Simulation summary

Ti3NiAgAl (I4/mmm) by DFT-HSE06 (remark: doubtful: it includes the strain energy of another functional's geometry) -> E_mix (ref. Ti₃Ni₂Al and Ti₃Ag₂Al, both P4/mmm) 100.4 meV atom⁻¹
Ti₆NiAg₃Al₂ (I4mm) by DFT-HSE06 (remark: doubtful: it includes the strain energy of another functional's geometry) -> E_mix (ref. Ti₃Ni₂Al and Ti₃Ag₂Al, both P4/mmm) 99.82 meV atom⁻¹